Crystal, Case, Method, Remark, Result
gaseous PbCl3, name: lead trichloride, G0W0@ωB97X-D3(BJ)//ωB97X-D3(BJ), not checked against measurements, "negative of the energy of occupied level 7 relative to vacuum, counted from the highest, degenerate levels grouped 13.6 eV; negative of the energy of occupied level 8 relative to vacuum, counted from the highest, degenerate levels grouped 17.2 eV; negative of the energy of occupied level 9 relative to vacuum, counted from the highest, degenerate levels grouped 17.7 eV; negative of the energy of occupied level 10 relative to vacuum, counted from the highest, degenerate levels grouped 24.7 eV; negative of the energy of occupied level 11 relative to vacuum, counted from the highest, degenerate levels grouped 25.3 eV"
gaseous VHEt3, name: triethylhydridovanadium, G0W0@ωB97X-D3(BJ)//ωB97X-D3(BJ), not checked against measurements, "negative of the energy of occupied level 7 relative to vacuum, counted from the highest, degenerate levels grouped 10.4 eV; negative of the energy of occupied level 8 relative to vacuum, counted from the highest, degenerate levels grouped 10.4 eV; negative of the energy of occupied level 9 relative to vacuum, counted from the highest, degenerate levels grouped 12.6 eV; negative of the energy of occupied level 10 relative to vacuum, counted from the highest, degenerate levels grouped 12.9 eV; negative of the energy of occupied level 11 relative to vacuum, counted from the highest, degenerate levels grouped 13.2 eV; negative of the energy of occupied level 12 relative to vacuum, counted from the highest, degenerate levels grouped 14.4 eV"
gaseous Fe(CO)5, name: pentacarbonyliron, G0W0@ωB97X-D3(BJ)//ωB97X-D3(BJ), not checked against measurements, "negative of the energy of occupied level 7 relative to vacuum, counted from the highest, degenerate levels grouped 16.6 eV; negative of the energy of occupied level 8 relative to vacuum, counted from the highest, degenerate levels grouped 17.4 eV; negative of the energy of occupied level 9 relative to vacuum, counted from the highest, degenerate levels grouped 19.0 eV; negative of the energy of occupied level 10 relative to vacuum, counted from the highest, degenerate levels grouped 19.5 eV; negative of the energy of occupied level 11 relative to vacuum, counted from the highest, degenerate levels grouped 20.2 eV; negative of the energy of occupied level 12 relative to vacuum, counted from the highest, degenerate levels grouped 35.1 eV"
gaseous Hf(NiPr2)(OMe)3, name: (diisopropylamido)trimethoxohafnium, G0W0@ωB97X-D3(BJ)//ωB97X-D3(BJ), not checked against measurements, "negative of the energy of occupied level 7 relative to vacuum, counted from the highest, degenerate levels grouped 11.4 eV; negative of the energy of occupied level 8 relative to vacuum, counted from the highest, degenerate levels grouped 11.9 eV; negative of the energy of occupied level 9 relative to vacuum, counted from the highest, degenerate levels grouped 12.4 eV; negative of the energy of occupied level 10 relative to vacuum, counted from the highest, degenerate levels grouped 12.8 eV; negative of the energy of occupied level 11 relative to vacuum, counted from the highest, degenerate levels grouped 13.5 eV; negative of the energy of occupied level 12 relative to vacuum, counted from the highest, degenerate levels grouped 14.0 eV"